Computed values

Q: What does r²SCAN+rVV10 give for glassy germanium-silicon-selenium (8 at.% Ge, 34 at.% Si and 58 at.% Se) (remark: a learned potential made the glass; this method failed its lab check; its conductivities tend to be low)?
A: The thermal conductivity at 300 K from Allen-Feldman theory is 0.173 W/m-K and the coefficient of thermal diffusivity at 300 K is 0.135 mm²/s.